r²SCAN+D3(BJ) predicts that C8H18As2O4 in C2/m has a CBM effective mass of 4.13 m₀. SCAN+rVV10 predicts that rhombohedral perovskite potassium niobium oxide ((11-20) plane strained biaxially by -1.5%) has a CBM effective mass of 0.54 m₀. r²SCAN+D3(BJ)-ATM gives C18H18Br2N2O2 in P-1 (remark: doubtful) a CBM effective mass of 2.54 m₀. DFT-r2SCAN predicts that CaAgAuSiTe3Se in P1 has a CBM effective mass of 0.46 m₀. rev-vdW-DF2 predicts that In2Ga4SeS5 in Cm (+5.4% shear strain between [010] and [100]) has a CBM effective mass of 0.15 m₀. DFT (LDA) predicts that SnIn2SrO6 in R-3 has a CBM effective mass of 0.31 m₀. HSE06+D3 predicts that antimonselite (antimony(III) selenide) (shear strain of +3% between the [001] and [010] directions) has a CBM effective mass of 0.30 m₀. Experimentally, unstrained Sb2Se3 (Pnma) has an electron mass of 2.2 m_e. r²SCAN+rVV10 gives Hf2TiS3Se3 in R3 a CBM effective mass of 0.65 m₀. DFT-HSE06 gives Sr2ZrHfO6 in C2/m a CBM effective mass of 0.59 m₀. GAM gives C8H7BrO2 in P-1 (at a pressure of 4 GPa) a CBM effective mass of 5.97 m₀. DFT-PBEsol predicts that Mg4Hg2S2Te3Se in Cm (remark: doubtful: the gap is so narrow that the bands may be inverted) has a CBM effective mass of 0.06 m₀. rev-vdW-DF2 gives skippenite (Bi2Se2Te) (under uniaxial strain of +3.6% in the [0001] direction, other dimensions fixed) a CBM effective mass of 0.12 m₀. SCAN+rVV10 predicts that Ge3Cl4Br2 in P-3m1 (at the lattice parameters of Sn3Cl4Br2) has a CBM effective mass of 0.66 m₀. r²SCAN+D3(BJ) predicts that C16H11BrO in P21/c (at a pressure of 1.5 GPa) (remark: doubtful) has a CBM effective mass of 5.41 m₀. LAK gives a sheet of Sn2SeTe (+2% biaxial strain in its plane) (remark: doubtful: it relaxed to a cell whose proportions differ from the given one's by over 8%) a CBM effective mass of 0.24 m₀. DFT-r2SCAN predicts that CdBaNaSb in F-43m has a CBM effective mass of 0.19 m₀.